DFT results

monoclinic hafnium(IV) oxide, Hg_{Hf}, total spin moment of 1 μB in the +1 charge state and 0 μB in the 0 charge state | r²SCAN (remark: the host also self-traps holes; such barriers missed their lab check, and real ones can be far lower) | hole capture barrier Eb (classical, CCD, initial charge state q = 0) 0.01 eV | Marcus barrier for hole capture in charge state 0 0.03 eV